First-principles data

MoSiC2 (P3m1), +3% biaxial strain in the (10-10) plane by GGA-PBEsol -> wavenumber of the lowest-lying optical phonon at the Brillouin zone centre (negative if imaginary) 155.2 1/cm
BaH2 (Pnma) by GGA-PBEsol -> wavenumber of the lowest-lying optical phonon at the Brillouin zone centre (negative if imaginary) 62.40 1/cm, mean electronic dielectric constant ε_∞ 4.598, directionally averaged long-wavelength refractive index 2.144